First-principles data

## Ba2PdSi3 [Fmmm]
DFT (r2SCAN) results
colour CIELAB (L*): 62
colour CIELAB (a*): 8
colour CIELAB (b*): -8
colour CIELAB (C*): 11

## Pd8AuGa2 [C2/m]
DFT (r2SCAN) results
formation energy: -0.4 eV per atom

## La2RuGe3 [Fmmm]
DFT (r2SCAN) results
plasma frequency: 2.35 eV
rms Fermi velocity: 2.73 ×10⁵ m/s
resistivity times mean free path: 26.5 ×10⁻¹⁶ Ω m²
lowest plasma frequency: 1.98 eV
highest plasma frequency: 2.85 eV
resistivity times mean free path along best axis: 19.2 ×10⁻¹⁶ Ω m²

## KCuNiF₆ [Ima2]
r²SCAN+U results
electron density of states mass: 4.7 m_e
effective density of conduction states at 300 K: 2.6e+20 per cm³
distance to the next conduction band of its spin: 0.00 eV
hole mass: 4.2 m_e
hole density of states mass: 7.3 m_e
effective density of valence states at 300 K: 5e+20 per cm³

## ScHf₂Sn [Cmcm]
DFT (r2SCAN) results
reflectance (450 nm): 47 %
reflectance (550 nm): 54 %
reflectance (633 nm): 54 %
reflectance (650 nm): 54 %

## YTi₂Ga₄ [I4/mmm]
DFT (r2SCAN) results
shear modulus: 62.0 GPa
Young's modulus: 155 GPa
Poisson ratio: 0.25
density: 6.22 g/cm³
hydrostatic bulk modulus: 101 GPa
universal anisotropy index: 0.42

## RbDyMgTe₃ [Cmcm]
r²SCAN+rVV10 results
volume: 35 Å³ per atom

## NaCaLaF₆ [P3]
DFT (r2SCAN) results
bulk modulus: 79 GPa